Computed values

With DFT-r2SCAN, we obtain for a Ga atom (with a share of the trapped electrons; neighbours O at 1.84, 1.89 and 1.94 Å; nearest metal In at 2.55 Å; 1.39 Å from the defect) at an O vacancy (charge 0; the missing O was bonded to 2 In and 1 Ga; nearest metals Ga at 1.4 Å, In at 2.1 Å, In at 2.5 Å, Ga at 2.9 Å and Ga at 3.3 Å) in amorphous In-Ga mixed oxide with a molar In-to-Ga ratio of 1:2 (remark: such values missed their lab check; a learned potential made the glass) a quadrupole interaction constant C_Q of the ⁷¹Ga nucleus of -19.6 MHz and an electric-field-gradient (EFG) asymmetry η of 0.26.
Calculations on a Ga atom (bonded to 4 O; 3.56 Å from the defect) at an O vacancy with one H 2.2 Å away (charge -1; as H on metal; the missing O was bonded to 2 Ga and 1 Zn; the metals nearest to the vacant site are Ga at 1.6 Å, Ga at 1.7 Å, Zn at 2.4 Å, Ga at 3.0 Å and Ga at 3.1 Å) in amorphous Ga-Zn mixed oxide with a molar Ga-to-Zn ratio of 5:1 with HSE06 on r2SCAN geometries (remark: such values missed their lab check; a learned potential made the glass; metals trap two of the electrons) yield a quadrupole interaction constant C_Q of the ⁷¹Ga nucleus of -12.7 MHz.
With DD-r2SCAN + one-dimensional multiphonon theory with HSE06 coupling, we obtain for a Ge substitutional on Al next to a N vacancy in aluminum nitride (μ_tot(q = 0) = 0 μB, μ_tot(q = -1) = 1 μB, q = 0 in a metastable atomic configuration) (remark: one charge is never the lowest (negative U); from an extrapolated curve; other routes probably dominate; such values missed their lab check badly, and real capture can be far faster) a direct MPE electron capture cross section at 300 K (initial charge 0) of 1.6e-18 cm².
Calculations on an O atom (bonded to 1 Ga and 2 Zn; 3.73 Å from the defect) at interstitial H (charge -1; as a hydroxyl; nearest metals Zn at 2.4 Å, Zn at 2.4 Å, Zn at 2.4 Å, Zn at 2.7 Å and Ga at 2.9 Å) in amorphous Ga-Zn mixed oxide with a molar Ga-to-Zn ratio of 1:2 with HSE06 on r2SCAN geometries (remark: such values missed their lab check; a learned potential made the glass; it may ionize in a larger cell; metals trap two of the electrons, and in HSE06 such forms are almost never as stable as charge +1; includes a lasting rearrangement of the glass) yield a ¹⁷O QCC (C_Q) of -4.64 MHz.
With binary-encounter-Bethe (BEB) theory on G0W0 levels//ωB97X-D3(BJ), we obtain for gaseous Rh(CNMe) (name: (methyl isocyanide)rhodium) (remark: not checked against measurements) a 50 eV total electron ionisation (EI) cross-section of 15.4 Å², a 70 eV total electron ionisation (EI) cross-section of 15.9 Å², a 100 eV total electron ionisation (EI) cross-section of 15.4 Å², a 200 eV total electron ionisation (EI) cross-section of 12.3 Å², a 500 eV total electron ionisation (EI) cross-section of 7.28 Å² and a 1000 eV total electron ionisation (EI) cross-section of 4.43 Å².
Calculations on the reaction Ru(cymene)(tmm)* + O* → Ru(cyclo[C(C(CH3)2)CHCHC(CH3)CHCH])(tmm)* + OH* on Ru(0001) precovered with 7.5 O per nm² (1.59 nm² cell, cymene: p-cymene, tmm: trimethylenemethane) with rev-vdW-DF2 yield a dTS(C-H), breaking bond of 1.39 angstrom, a forming H-O bond distance at the TS of 1.17 angstrom, a magnitude of the TS imaginary frequency with the slab atoms held fixed of 1040 cm-1, a net Bader charge of the adsorbate at the transition state of -0.12 e and a ZPE difference between transition state and initial state of -0.12 eV.
Calculations on a Ga atom (bonded to 4 O; 3.28 Å from the defect) at interstitial H (charge -1; as H on metal; nearest metals Zn at 1.6 Å, Zn at 1.8 Å, Ga at 2.9 Å, Zn at 3.2 Å and Zn at 3.3 Å) in amorphous Ga-Zn mixed oxide with a molar Ga-to-Zn ratio of 1:1 with LAK on r2SCAN geometries (remark: such values missed their lab check; a learned potential made the glass; usually not the lowest form at this charge; the sign means little, as η is near 1) yield a quadrupole interaction constant C_Q of the ⁷¹Ga nucleus of 14.0 MHz.
Calculations on a Zn atom (bonded to 4 O; 4.00 Å from the defect) at an O vacancy with one H 3.5 Å away (charge -1; as H on metal; the missing O was bonded to 3 In and 1 Zn; the metals nearest to the vacant site are In at 1.9 Å, In at 2.2 Å, In at 2.2 Å, In at 2.4 Å and Zn at 2.9 Å) in amorphous oxide with a metal composition of In:Ga:Zn = 4:2:3 with DFT-r2SCAN (remark: not checked against measurements; a learned potential made the glass; it may ionize in a larger cell; metals trap two of the electrons, and in HSE06 such forms are almost never as stable as charge +1; without the cell's charged background, about 0.2 eV higher per unit of positive charge; with the core hole its sign may differ) yield an initial-state ΔBE(Zn 1s) vs. the Zn mean in the defect-free film of -0.13 eV and a ΔEB(Zn 1s, initial state) with respect to the same site in the defect-free cell of -0.06 eV.
Calculations on h-BN-like BeO with 50% Zn substitution on the cation sublattice, layers constrained to be planar (zero external stress, random alloy modelled by one Be24Zn24O48 SQS) with r2SCAN+rVV10 yield an average QTAIM atomic charge of Be of 1.76 e, an average QTAIM atomic charge of Zn of 1.31 e and an average QTAIM atomic charge of O of -1.53 e.
With r2SCAN+rVV10, we obtain for a surface Ta atom (bonded to 4 N, and to N of the adsorbate; 0.5 Å below the adsorbate-free surface's top heavy atom) beside intact adsorbed W(NtBu)2(NMe2)2 on clean c-TaN(100) with a distorted structure (adsorbed at an areal density of 0.65/nm²) (remark: the thin slab distorts; the surface is metastable, as it has a lower form; at best metastable, as a reacted form is lower; a bond of the surface opens) a smallest bonded Ta–N distance of 2.23 angstrom, a longest Ta–N bond of 2.36 angstrom and a length of the Ta-N bond to the adsorbed species of 2.15 angstrom.
Calculations on Mg diffusing by the vacancy mechanism in Ni2Al3 [#164] (Mg_Ni + V_Ni start, lowest-energy pair with Mg on the Al site, rich limits from the elemental phases or spontaneous vacancy formation, competing phases ignored) with RPBE on r2SCAN geometries (remark: the same calculation in r2SCAN missed its lab check; an upper bound; diffusion in real samples may be far faster) yield a Ni-rich activation energy for diffusion via equilibrium vacancies of 3.58 eV and an Al-rich activation energy for diffusion via equilibrium vacancies of 2.10 eV.
With DFT-r2SCAN, we obtain for a P substitutional on S in zinc-blende ZnS [#216] (M_tot = 1 μ_B at q = 0, M_tot = 0 μ_B at q = -1) (remark: this method missed its lab check) a (-/0) level relative to the valence band maximum of 0.46 eV and a (-/0) level's depth below the conduction band minimum of 2.25 eV. Experimentally, ZnS (phase not stated) has a defect level above the valence band of 550 meV (for P, acceptor).
Calculations on a C substitutional on O next to a Ti substitutional on Hf in HZO [#7] (polar orthorhombic phase, Hf and Zr in alternate (001) planes, charge +1, spin 1/2, on the O site with 2 Hf and 1 Zr at a mean 2.11 Å, about C1 symmetry, nucleus: O with 2 Zr at 2.00 to 2.08 Å and 1 Ti at 2.33 Å, 2.64 Å from the atom with the most spin) with DFT-HSE06 (remark: this charge is never the stable one) yield a ¹⁷O isotropic hyperfine coupling constant of -13.0 MHz, a ¹⁷O anisotropic HFCC A_aniso (A∥ = A_iso + 2A_aniso) of -4.19 MHz, a N↑ − N↓ in the atom's Voronoi cell of 0.029 electrons, a PAW-sphere s spin population of the atom of 0.002 electrons and a PAW-sphere p spin population of the atom of 0.020 electrons.
With optB86b-vdW on r2SCAN geometries, we obtain for a Ru substitutional on Ti in titanium disilicide [#63] (remark: not checked against measurements) a heat of solution of ruthenium (references: bulk Ru and bulk Ti) of 2.00 eV.
With DFT-r2SCAN, we obtain for substitutional Ga on the As site near the interface of Al2O3 on In0.5Ga0.5As(110) (3.1 Å into the In0.5Ga0.5As from interface 1, the upper (110) face of In0.5Ga0.5As against Al2O3, at a site bonded to 2 Ga + 2 In, Fermi level at the VBM of In0.5Ga0.5As, against α-Ga and grey As) (remark: one site in one model; not checked against measurements) a defect formation energy E_f for q = +2 of 2.20 eV, a defect formation energy E_f for q = +1 of 2.02 eV, a defect formation energy E_f for q = 0 of 1.69 eV, a defect formation energy E_f for q = -1 of 2.30 eV and a defect formation energy E_f for q = -2 of 2.85 eV.
Calculations on a Zn atom (bonded to 3 O and 1 H; to 4 O without the defect; 1.73 Å from the defect) at an O vacancy holding one H (charge +1; as H on metal; the missing O was bonded to 4 Zn; nearest metals Zn at 1.9 Å, Zn at 2.0 Å, Zn at 2.1 Å, Zn at 2.1 Å and Zn at 3.5 Å) in amorphous In-Zn mixed oxide with a molar In-to-Zn ratio of 1:5 with LAK on r2SCAN geometries (remark: such values missed their lab check; a learned potential made the glass) yield a ⁶⁷Zn NQCC (C_Q) of -10.3 MHz.
Calculations on Mg on Hf's site next to interstitial Cu in monoclinic HfO2 [P21/c] (charge 0, spin 1/2, about C1 symmetry, nucleus: Hf with 7 O at 2.07 to 2.22 Å and 1 Cu at 2.65 Å, 2.65 Å from the atom with the most spin) with DD-PBE0 on HSE06 geometries yield a N↑ − N↓ in the atom's Voronoi cell of -0.005 electrons.
Calculations on held-flat layered hexagonal AlN with 6.25% O substituting on the anion sublattice and 2.08% charge-compensating vacancies on the cation sublattice (clamped to the wurtzite phase's (0001) plane at +1% biaxial strain, Al47N45O3 cell) with r2SCAN+rVV10 yield an ECN of Al of 3.8, an average bond length of Al of 1.847 angstrom, an ECN of N of 3.8, an average bond length of N of 1.850 angstrom, an ECN of O of 2.5 and an average bond length of O of 1.800 angstrom.
With DFT-r2SCAN, we obtain for a Zn atom (bonded to 4 O; 3.26 Å from the defect) at interstitial H (charge -1; as a hydroxyl; nearest metals Ga at 2.5 Å, In at 2.6 Å, In at 2.7 Å, Zn at 2.8 Å and In at 2.8 Å) in amorphous oxide with a metal composition of In:Ga:Zn = 3:1:1 (remark: not checked against measurements; a learned potential made the glass; it may ionize in a larger cell; metals trap two of the electrons, and in HSE06 such forms are almost never as stable as charge +1; without the cell's charged background, about 0.2 eV higher per unit of positive charge; with the core hole its sign may differ) an initial-state ΔBE(Zn 1s) vs. the Zn mean in the defect-free film of -0.01 eV and a ΔEB(Zn 1s, initial state) with respect to the same site in the defect-free cell of 0.21 eV.
With r2SCAN+rVV10, we obtain for the GaSe-type In2SeTe bilayer (upper layer Se-In-In-Te, lower layer Te-In-In-Se, from the bottom) sliding from AbbA BccB to AbbA CaaC stacking (anion positions in capital letters, lowest atomic plane first) (remark: not checked against measurements) a lattice const. (fixed to the 1L value) of 4.154 angstrom, a magnitude of the electrostatic potential step across a lone GaSe-type In2SeTe layer on this lattice of 0.290 V, a change in the electrostatic potential rise from the vacuum below to the vacuum above of -49.4 mV, an out-of-plane 2D switchable polarisation (magnitude of ΔPz/2) of 0.218 pC/m, an interlayer binding energy of 14.98 meV/Å^2 and a potential energy barrier for sliding one layer over the other of 25.08 meV per unit cell.
With rev-vdW-DF2, we obtain for an ordered monolayer of the phosphonic acid C12H11O3P (R-PO(OH)2 → RPO3H* + ½ H2, R = biphenyl-4-yl) on unmodified rhodium (111) (2-molecule cell, 4.02 molecules/nm²) (remark: this kind of calculation missed its lab check; such changes were mostly too negative) a ΔWF upon coating of -1.69 eV.
Calculations on Sb on In's site in zinc-blende InP [F-43m] (net spin 1 μB at charge +1 and 0 μB at charge 0) with DFT-r2SCAN (remark: such values missed their lab check) yield a PL FWHM (0 K, hole capture, initial charge 0) of 0.15 eV.
Calculations on the gas-phase proton-transfer reaction GaF3 + CH3OH → Ga(CH3O)F2 + HF with ωB97M-V//ωB97X-D3(BJ) yield a molar Gibbs energy change on reaction at 100 °C and a pressure of 1 bar of 20.5 kJ mol⁻¹, a molar Gibbs energy change on reaction at 200 °C and a pressure of 1 bar of 21.4 kJ mol⁻¹, a molar Gibbs energy change on reaction at 300 °C and a pressure of 1 bar of 22.3 kJ mol⁻¹ and a molar Gibbs energy change on reaction at 400 °C and a pressure of 1 bar of 23.2 kJ mol⁻¹.
Calculations on a shorted capacitor of polar (Pca21) HfO2 (001) between Mo(110) electrodes (8 cation planes thick, bcc Mo strained to fit the film, abrupt single-domain model, polarization counted from cubic fluorite, with 1 O added for each outermost cation at its top interface, polarized away from the top interface, planes counted from the interface that the polarization points away from) with r2SCAN+rVV10 (remark: not checked against measurements) yield an out-of-plane polar cation–anion displacement in cation layer 7 of 0.30 angstrom.